First-principles data

1. HfHgGa2 in P4/mmm: HSE06 atomic volume 18.2 Å3/atom